AgZn<sub>2</sub>InTe<sub>4</sub> (silver zinc indium telluride) (space group I-4), temperature: 300 by r²SCAN => largest eigenvalue of κ<sub>lat</sub> (r2SCAN, phonon BTE, T = 300 K) 3.84 W/m-K, isotopically pure average lattice thermal conductivity at room temperature (r2SCAN, BTE) 3.84 W/m-K, four-phonon contribution to the total scattering rate of heat-carrying phonons at room temperature (r2SCAN) 21.3 %, κ-weighted median phonon MFP (r2SCAN, BTE, 300 K) 141.9 nm, a-axis lattice thermal conductivity at room temperature (r2SCAN, phonon BTE) 3.84 W/m-K, κ<sub>ph</sub>(300 K) parallel to b from the Peierls–Boltzmann equation at the r²SCAN level 3.84 W/m-K